- Fe3Pd5(0 1 0) surface in Cmmm: r2SCAN meta-GGA surface energy per unit area 1.9 J/m^2
- CaB2C2(1 0 2) surface in P4/mbm: r2SCAN meta-GGA surface energy per unit area 1.5 J/m^2
- LiC32O4N2H33(1 1 -1) surface in P1: r²SCAN+D4 surface energy per unit area 0.1 J/m^2
- Ba2LaAlO5(1 0 1) surface in I4/mcm: r2SCAN meta-GGA surface energy per unit area 0.3 J/m^2
- KAg3GaTa3O12 in P21/m, (010) surface: DFT (PBEsol) surface energy per unit area 0.8 J/m^2
- Ba4Sr4Ca4H5F19(1 1 2) surface in C2: r2SCAN meta-GGA surface energy per unit area 0.6 J/m^2
- Ho3Cu3AlSi2(1 0 2) surface in Amm2: r2SCAN meta-GGA surface energy per unit area 1.5 J/m^2
- Mg3Cu2(1 0 -1) surface in C2/m: DFT-LDA surface energy per unit area 1.0 J/m^2
- TiRh2Cu(1 1 2) surface in P42/mmc: r2SCAN meta-GGA surface energy per unit area 2.2 J/m^2
- Y2Ti3O7S2(0 0 1) surface in Amm2: r2SCAN meta-GGA surface energy per unit area 0.3 J/m^2
- YHfSb(0 0 1) surface in P4/nmm: r2SCAN meta-GGA surface energy per unit area 0.9 J/m^2
- NaCrF6(1 1 3) surface in P42/mcm: r²SCAN+U+rVV10 surface energy per unit area 0.3 J/m^2
- CeTe2I2(1 1 -2) surface in C2/m: r²SCAN+rVV10 surface energy per unit area 0.2 J/m^2
- LiPt2Al(1 1 0) surface in Fm-3m: r2SCAN meta-GGA surface energy per unit area 1.4 J/m^2
- MgPdO3(0001) surface in R-3: r²SCAN+rVV10 surface energy per unit area 1.2 J/m^2
- CdAl2SiSb4(1 0 3) surface in I-42m: r²SCAN+rVV10 surface energy per unit area 0.7 J/m^2